Calculated properties

zinc-blende CdS (F-43m), +1.5% biaxial strain in the (111) plane
functional: r2SCAN+D3(BJ)-ATM
average electronic part of the relative permittivity: 5.502
direction-averaged n(0): 2.346
lab value: unstrained CdS (hawleyite, F-43m): refractive index = 2.5 (at 589 nm); unstrained CdS (zincblende, F-43m): electronic permittivity = 5.27

BaMgF2Br2 (Cm, #8), on the lattice of BaMgF2Cl2
functional: r2SCAN
electron effective mass: 0.81 m0

ScAl2N3 (P63mc)
functional: PBEsol
electron effective mass: 0.88 m0

LiF, +1.6% uniaxial strain along [001], other dimensions held
functional: PBEsol
remark: doubtful
electron effective mass: 0.88 m0

α-cristobalite SiO2
functional: RPBE
computed band gap: 5.73 eV
lab value: SiO2 (quartz, P3121): band gap = 9.0 eV (approximate)

GeAs2S2Te2 (Cm)
functional: PET-OMat-S (machine-learned potential)
mean atomic volume: 28.8 Å^3/atom

Co (Fm-3m, #225)
functional: r2SCAN
a-axis lattice constant: 3.515 Å
density: 9.010 g/cm3
average nearest-neighbor distance ⟨dNN⟩: 2.486 Å
lab value: a = 3.552 Å (β, fcc, 298 K), density = 8.8 g/cm³ (fcc, 298 K)

Sb2WO6 (Aea2, #41), +2% biaxial strain in the (010) plane, other dimensions held
functional: PET-OMat-S (machine-learned potential)
remark: doubtful: it relaxed to a cell whose proportions differ from the given one's by over 8%
energy difference ΔE with respect to the unstrained lattice: 5.884 meV per atom
average in-plane stress (tensile positive): 2.894 GPa